Simulation summary

Formula & Symmetry & Case & Method & Remark & Result \\
\hline
uncovered Al(111) surface & - & reaction BH3 → BH2* + H* (dissociative adsorption), 1.10 nm² surface cell & r2SCAN+rVV10 & - & TS bond length of the B–H bond that is cleaved 1.99 angstrom; minimum possible magnitude of the imaginary frequency at the saddle point 822 1/cm \\
reaction SiH$_{2}$(N(CH$_{3}$)$_{2}$)(OCH$_{3}$)(g) + CH$_{3}$OH(g) → SiH(N(CH$_{3}$)$_{2}$)(OCH$_{3}$)$_{2}$(g) + H$_{2}$(g) & - & - & ωB97X-D3(BJ) & - & Si-O distance (new bond, first product) 1.64 angstrom; MBO(Si–O) for the new bond in the first product 1.19; Hirshfeld stockholder charge on the first product's silicon atom 0.46 e; length of the new H-H bond in the second product 0.76 angstrom; second-product Mayer bond order for the new H-H bond 1.00 \\
bulk InSb (F-43m) in which 6.25% of the antimony sites are occupied by sulfur (impurity density 9.0×10²⁰ cm⁻³) & - & periodic dopant array, charge state q = 0, cell fixed to the undoped r2SCAN+rVV10 lattice, no SOC & TASK on r2SCAN geometries & not checked against measurements & unfolded spectral weight at the Fermi wave vector k$_{F}$ 68 %; fraction of the band's weight on sulfur at the Fermi surface 5.7 %; fraction of the band on the replaced host atom prior to doping, at the Fermi surface 3.3 % \\
α-quartz SiO2(10-10) with 7.6 vicinal silanols per nm², after replacing 2.3 OH per nm² by F & - & 1.31 nm² cell & r2SCAN+rVV10 & - & energy of the highest occupied electronic state in the slab's upper half, with the vacuum level at zero -8.35 eV; E$_{LUMO}$ − E$_{vac}$ for the upper half of the slab -1.45 eV \\
wurtzite-phase AlN(0001) layer between two platinum (111) contacts held at the same potential & - & 8 cation planes thick, fcc Pt strained to fit the film, abrupt single-domain model, with 1 N removed and 1 O added for each outermost cation at its top interface & PBEsol on r2SCAN+rVV10 geometries & not checked against measurements; an electrode reconstructed; such voltages were far off in lab checks, mostly with the wrong sign & built-in potential at zero displacement field (top minus bottom electron barrier) -1.56 V \\
vacancy-compensated Pr-doped Pca2₁ HfO$_{2}$, Pr on 6.25% of cation sites and vacancies on 1.56% of O sites & - & zero stress, single Hf$_{30}$Pr$_{2}$O$_{63}$ SQS, lowest-energy unconstrained switching path found, 32 f.u. reversed & LDA & not checked against measurements & polarization switching barrier 44.4 meV per formula unit \\
gaseous Ru(CH3CH2O)Cp(CO)2 & - & - & ωB97X-D3(BJ) & - & μ 3.71 D \\
aqueous Si-Si bond oxidation by H$_{2}$O$_{2}$ with added HF in the SiF$_{3}$-SiH$_{3}$ cluster used to model silicon & - & 3 additional explicit water molecules, 1 M preassociated etchant, stepwise oxidation & ωB97M-V/SMD//B3LYP-D4 & this method missed its lab check; the change with temperature is unreliable & Δ‡G at 80 °C (greatest increase from the reactants or any preceding local minimum) 75.5 kJ mol⁻¹; log10 k (Eyring, per bond, k in s⁻¹, 80 °C, 1 M preassociated etchant) 1.7 \\
rock-salt MgO & - & V$_{O}$-Ti$_{Mg}$ pair, charge -1, spin 3/2, about C4v symmetry, nucleus: Ti with 5 O at 2.23 to 2.36 Å, part of the defect and with the most spin & HSE06 & - & net spin within the atom's Voronoi cell 2.179 electrons; l = 0 projected spin population in the atom's PAW sphere 0.019 electrons; integrated p spin density inside the atomic PAW sphere 0.028 electrons; N$_{d}$↑ − N$_{d}$↓ in the atom's PAW sphere 1.892 electrons \\
amorphous gallium-zinc oxide (1:2 Ga:Zn) & - & O atom (neighbours Ga at 1.83 Å (which has 4 O), Zn at 1.90 Å (3 O), Zn at 2.01 Å (4 O); 2.82 Å from the defect) at an O vacancy (charge 0; the missing O was bonded to 1 Ga and 3 Zn; nearest metals Zn at 1.5 Å, Ga at 1.7 Å, Zn at 2.0 Å, Zn at 3.1 Å and Zn at 3.2 Å), broadened by 1 eV, energy scale aligned to the experimental peak of ZnO & r2SCAN with half a core hole & such values missed their lab check; a learned potential made the glass & 5th peak energy in O K-XANES (of 5 peaks) 545.6 eV \\
amorphous indium-gallium oxide (2:1 In:Ga) & - & Ga atom (bonded to 5 O; 3.55 Å from the defect) at an O vacancy holding two H (charge 0; as two H on metals; the missing O was bonded to 2 In and 1 Ga; nearest metals Ga at 1.9 Å, In at 2.0 Å, In at 2.1 Å, In at 3.4 Å and In at 3.8 Å) & r2SCAN & not checked against measurements; a learned potential made the glass; the structure isn't a minimum in HSE06; includes a lasting rearrangement of the glass; with the core hole its sign may differ & Ga 1s binding energy shift without final-state effects, relative to the Ga average in the defect-free film -0.06 eV; initial-state Ga 1s core-level shift (CLS) from the same atom's binding energy in the pristine structure 0.06 eV \\
oxygen interstitial near the heterointerface of an amorphous HfO$_{2}$ film on amorphous Al$_{2}$O$_{3}$ & - & d = 5.8 Å from interface 1 into a-HfO$_{2}$, first shell: 3 Hf / 1 O (charge +2), 4 Hf (charge -2) & HSE06 & one site in one model; a metastable level; the glass itself may hold the carrier; includes a wider rearrangement of the stack; the defect moves or rebonds away from this site; not converged with the cell's size; its depth differs with its charge; this method missed its lab check & (-1/-2) charge transition level above the a-HfO$_{2}$ VBM 0.94 eV; E$_{c}$ − E(-1/-2), amorphous HfO$_{2}$ 4.61 eV; (-1/-2) charge transition level above the a-Al$_{2}$O$_{3}$ VBM 1.12 eV; E$_{c}$ − E(-1/-2), amorphous Al$_{2}$O$_{3}$ 4.32 eV \\
a-InGaZnO$_{4}$ (cooling rate 270 K/ps) & - & O atom (of a hydroxyl; neighbours Ga at 1.88 Å (which has 4 O), In at 2.24 Å (6 O), Zn at 2.25 Å (5 O); H at 1.001 Å; 1.0 Å from the defect) at interstitial H (charge +1; as a hydroxyl; nearest metals Ga at 2.3 Å, Ga at 2.7 Å, Zn at 2.7 Å, In at 2.8 Å and Zn at 3.0 Å) & r2SCAN with half a core hole & such values missed their lab check; a learned potential made the glass & ΔE$_{onset}$ (O K-edge XAS, relative to the same atom without the defect) 2.12 eV; O K-edge XANES centroid shift (same atom, with defect minus without) 1.37 eV \\
C$_{2}$H$_{2}$* dissociation to CHC* + H* on the (110) face of Al-terminated D0₂₃ (ZrAl3-type) ZrAl$_{3}$ & - & - & harmonic transition-state theory on RPBE//rev-vdW-DF2 & - & log10 of the forward rate constant in s⁻¹ at 200 °C -2.5; log10 of the forward rate constant in s⁻¹ at 300 °C 0.4; log10 of the forward rate constant in s⁻¹ at 400 °C 2.4; log10 of the reverse rate coefficient in s⁻¹ per surface site at 300 °C, for unit coverages of the reacting species 6.3; log10 of the reaction probability per incident gas molecule at 300 °C -0.9 \\
chromium adatom on ruthenium (10$\bar{1}$0) & - & - & transition-state theory on r2SCAN+rVV10 with PBEsol's prefactor & this method missed its lab check on barriers; the slab's magnetism may be an artefact & surface-diffusion hop rate per path, lowest-barrier direction, 25 °C 1e+10 s⁻¹; surface-diffusion hop rate per path, lowest-barrier direction, 100 °C 3.5e+10 s⁻¹; surface-diffusion hop rate per path, lowest-barrier direction, 250 °C 1.4e+11 s⁻¹ \\
beta-ZrF$_{4}$ (100) & - & ligand transfer F* + SiBr4 → Br* + SiFBr3, which hands Br to a top Zr atom (originally bonded to 6 F), 1.54 nm² surface cell & HSE06-D3(BJ)//r2SCAN+rVV10 & not checked against measurements; the product has a lower form & E$_{rxn}$, isolated reactants to isolated products 0.08 eV; energy of the desorbed gaseous product relative to its adsorbed state 0.77 eV \\
surface reaction CH$_{3}$CH(CH$_{3}$)NCHCH$_{3}$_ads → CH$_{3}$CH(CH$_{3}$)NCCH$_{3}$_ads + H_ads on CoSi$_{2}$(110), Co/Si termination & - & - & harmonic transition-state theory on rev-vdW-DF2 & this method missed its lab check on barriers & log10 of the forward rate constant in s⁻¹ at 200 °C 9.6; log10 of the forward rate constant in s⁻¹ at 300 °C 10.3; log10 of the forward rate constant in s⁻¹ at 400 °C 10.7; log10 of the reverse rate coefficient in s⁻¹ per surface site at 300 °C, for unit coverages of the reacting species 8.6; log10 of the reaction probability per incident gas molecule at 300 °C 0.0 \\
R3m-structured InGaZnO$_{4}$ with 4.9×10²⁰ Si atoms per cubic centimeter in place of 4% of its Zn atoms & - & crystal with separate Ga and Zn layers, neutral dopants in a periodic supercell, undoped r2SCAN lattice parameters, C$_{s}$ site symmetry, without SOC & r2SCAN & the same calculation in HSE06 missed its lab check & absorption-edge blueshift of the pristine host in the rigid-band approximation (RBA) at equivalent electron doping 1.141 eV; electron effective mass from the plasma frequency (undoped host, rigid bands, same n) 0.415 mₑ; rigid-band unscreened plasma energy of the pristine host at equal electron density 1.81 eV \\
InAlP2 (P-4m2) with C on 12.5% of the In sites (1.4×10²¹ cm⁻³) & - & ordered alloy, periodic array of neutral dopants, at the undoped r2SCAN lattice, site symmetry m, no spin-orbit coupling & HSE06 on r2SCAN geometries & not checked against measurements; another form is close in energy, and other methods may prefer it & shift on doping of the fourth-lowest level into which the conduction band edge splits (minority spin) 1.186 eV; spectral weight of the fourth-lowest level into which the conduction band edge splits (minority spin) 7 % \\
the aqueous cleavage of the Si-O bond of Si(OH)2F-OSi(OH)3 (a cluster model of SiO2) by H3PO4 & - & 4 further explicit waters, etchant at 1 mol/L, associative path & LC-ωPBE-D3(BJ)/SMD//B3LYP-D4 & this method missed its lab check & ΔG(separated reactants → product complex) at 25 °C 35.0 kJ mol⁻¹ \\
gaseous MoO(Me-amd) & - & name: (N,N'-dimethylacetamidinato)oxomolybdenum & G0W0@ωB97X-D3(BJ)//ωB97X-D3(BJ) & not checked against measurements & electron binding energy of occupied level 7, numbered downward from the highest with degenerate levels taken together 10.8 eV; electron binding energy of occupied level 8, numbered downward from the highest with degenerate levels taken together 10.8 eV; electron binding energy of occupied level 9, numbered downward from the highest with degenerate levels taken together 11.1 eV; electron binding energy of occupied level 10, numbered downward from the highest with degenerate levels taken together 11.4 eV; electron binding energy of occupied level 11, numbered downward from the highest with degenerate levels taken together 11.9 eV; electron binding energy of occupied level 12, numbered downward from the highest with degenerate levels taken together 12.3 eV \\
gas-phase dissociative ionization e⁻ + GaMe2(iPr-amd) → GaMe(iPr-amd)⁺ + CH3 + 2 e⁻ & - & iPr-amd: N,N'-diisopropylacetamidinato & ωB97M-V//ωB97X-D3(BJ) & not checked against measurements & thermochemical reaction threshold ΔE(0 K) 8.32 eV \\
amorphous In-Zn oxide (In:Zn = 1:5) & - & O atom (bonded to 1 In and 3 Zn; 3.50 Å from the defect) at interstitial H (charge +1; as a hydroxyl; nearest metals Zn at 2.2 Å, Zn at 2.4 Å, Zn at 2.6 Å, Zn at 2.7 Å and In at 2.8 Å) & r2SCAN & such values missed their lab check; a learned potential made the glass & ¹⁷O quadrupolar coupling constant C_Q 1.30 MHz; electric field gradient asymmetry parameter 0.66 \\
β-Si$_{3}$N$_{4}$(0001) (NH$_{2}$: 6.0 nm⁻², NH: 6.0 nm⁻²) & - & band of the antisymmetric N-H stretch of hydrogen-bonded NH2 bonded to Hf and Si (one mode per cell) at the reacting site after the step N-H* + HfCl4 → N-HfCl3* + HCl, cell area 1.5 nm² & r2SCAN+rVV10 & such values missed their lab check in r2SCAN+rVV10; the product may have lower forms & ν̃_harm 3467 1/cm; ν̃_harm with H replaced by ²H 2549 1/cm \\
oxygen interstitial near the heterointerface of an amorphous Al$_{2}$O$_{3}$ film on amorphous InGaZn$_{4}$O$_{7}$ & - & within amorphous Al$_{2}$O$_{3}$, 0.1 Å off interface 1, attached to 2 O in charge state q = +2, to 2 Al and 3 Zn in charge state q = -2 & HISS & one site in one model; the defect moves or rebonds away from this site; not converged with the cell's size; its depth differs with its charge; the same calculation in HSE06 missed its lab check & U_eff = E(q+1) + E(q−1) − 2E(q) at q = 0 1.14 eV \\
β-Ga$_{2}$O$_{3}$ & - & N$_{O}$-Ca$_{Ga}$ pair, charge +3, at a 6-fold site of Ga and a 3-fold site of O, C1 symmetry, local vibrational mode: the highest of 2 & r2SCAN & its lab check passed, but had no case like this & ν$_{harm}$ 1080 1/cm; harmonic wavenumber after ¹⁴N → ¹⁵N isotopic substitution at the defect N atom 1059 1/cm \\
non-crystalline In–Ga–Zn oxide with [In]:[Ga]:[Zn] = 2:3:1 & - & Ga atom (neighbours O at 1.83, 1.91, 1.92 and 1.99 Å; H at 1.76 Å; nearest metal Ga at 2.93 Å; 1.76 Å from the defect) at an O vacancy holding one H (charge -1; as H on metal; the missing O was bonded to 1 In, 2 Ga and 1 Zn; nearest metals Zn at 1.6 Å, Ga at 2.0 Å, Ga at 2.1 Å, In at 2.5 Å and Ga at 2.9 Å) & HSE06 ΔSCF on r2SCAN geometries & not checked against measurements; a learned potential made the glass; it may ionize in a larger cell; metals trap two of the electrons, and in HSE06 such forms are almost never as stable as charge +1; without the cell's charged background, about 0.2 eV higher per unit of positive charge & ΔE$_{B}$(Ga 2p) with respect to the pristine-film Ga average -0.39 eV \\
Si vacancy near the interface of HfO$_{2}$/SiO$_{2}$ on (110)-oriented Si & - & 2.7 Å into the Si from interface 4, the lower (110) face of Si against SiO2, at a site bonded to 4 Si & HSE06 & one site in one model & total spin magnetic moment (q = +1) 1 μB; shortest Si···Si separation across the vacancy, charge state +1 2.69 angstrom; maximum Hirshfeld spin moment on a single atom (Si), charge state +1 0.51 μB \\
perovskite KNbO3 & - & (110) film at 0% biaxial strain, space group R3m, pseudocubic axes a ≤ b & PBEsol on r2SCAN+rVV10 geometries & not checked against measurements; one mode may be slightly unstable & mean Z*$_{aa}$(K) 1.16 e; bb component of the Born effective charge tensor averaged over K sites 1.16 e; avg. K Born effective charge (BEC, cc component) 1.16 e; mean Z*$_{aa}$(Nb) 7.93 e; bb component of the Born effective charge tensor averaged over Nb sites 7.93 e; avg. Nb Born effective charge (BEC, cc component) 7.95 e \\
Si$_{2}$N$_{2}$O & - & PKA on the N sublattice, sinoite lattice with c < b < a, 3-fold Si-coordinated site, cell size 200 atoms, temperature 0 K, [0.24 -0.08 -1] knock-on, 35° off the vector to a bonded neighbour, Si atom 1.4 Å ahead with a lateral offset of 1.0 Å, one simulation with 20.6 eV transferred to the struck atom & r2SCAN molecular dynamics & - & number of nitrogen vacancies remaining 0.00; number of oxygen vacancies remaining 0.00; number of silicon vacancies remaining 0.00; number of displaced atoms remaining (interstitial, off-site or antisite) 2; N$_{repl}$ (same-species replacements) 0.00; final PKA distance d$_{final}$ from its starting site 2.6 angstrom \\
amorphous In-Ga-Zn oxide (In:Ga:Zn = 2:1:3) & - & O atom (neighbours Zn at 1.99 Å (which has 4 O), In at 2.15 Å (6 O), In at 2.19 Å (5 O), Zn at 2.23 Å (5 O)), defect-free, quenched sample 5, 1 eV broadening, energy scale calibrated to ZnO's measured peak & LAK with a full core hole on r2SCAN geometries & not checked against measurements; a learned potential made the glass & O K-edge XANES peak height (absolute cross section, peak 1 of 3) 0.82 Mb; oxygen K-edge photoabsorption cross section at peak 2 of 3 1.02 Mb; absolute height of the 3rd of 3 oxygen K-edge absorption peaks 0.30 Mb \\
tetragonal Ti$_{2}$CN & I4$_{1}$/amd & Fe$_{i}$ defect, chemically ordered alloy & optB86b-vdW on r2SCAN geometries & - & magnetic moment on the Fe atom 0 μB \\